Ni/wurtzite ZnO(10-10) (single adatom, bare surface) / r2SCAN+rVV10 (remark: this method missed its lab check on metal adatoms; one such structure, met by chance) / E<sub>ads</sub> (free-atom reference) after it has entered or rearranged the surface -2.858 eV